Computed values

When a Ga atom (bonded to 4 O; 3.60 Å from the defect) at an O vacancy (charge +2; the missing O was bonded to 1 Ga and 2 Zn; nearest metals Zn at 2.3 Å, Zn at 3.0 Å, Ga at 3.4 Å, Zn at 3.5 Å and Ga at 3.6 Å) in amorphous-phase InGaZnO4 is calculated with DFT-r2SCAN (remark: not checked against measurements; a learned potential made the glass; includes a lasting rearrangement of the glass; without the cell's charged background, about 0.2 eV higher per unit of positive charge; with the core hole its sign may differ), the initial-state Ga 1s binding-energy shift (relative to its element's mean in the defect-free film) is -0.13 eV and the initial-state Ga 1s binding-energy shift (relative to the same atom without the defect) is -0.38 eV.